First-principles data

compound; symmetry; theory; AFM transition temperature T_N (as used in spin dynamics) [K]; frequency at the top of the magnon spectrum at 300 K [THz]; highest-energy magnon linewidth at 300 K [THz]
monoclinic NiCu2O3; C2/m; UppASD on a fit to orders in HSE06; 643; 52.1; 4.2
Ruddlesden–Popper FeSr2O3F; -; UppASD on a fit to orders in HSE06; 431; 16.5; 2.0
Fe2TcO5; C2/c; UppASD on a fit to orders in HSE06; 834; 31.3; 2.1
brownmillerite-type Fe2Sr2O5; Ima2; UppASD on a fit to orders in HSE06; 766; 20.6; 1.1
tetragonal NiCuO2; I4_1/amd; UppASD on a fit to orders in HSE06; 610; 51.4; 3.4